First-principles data

* BiAgSr(110) surface (space group F-43m, cubic), film 7.5 angstroms in thickness: r2SCAN+D3(BJ) surface energy 0.73 J/m²
* In2Ag2MgSr(10-10) surface (space group P-3m1, trigonal), film 12.3 angstroms in thickness: HSE06 hybrid DFT (remark: doubtful: it includes the strain energy of another functional's geometry) surface energy 0.88 J/m²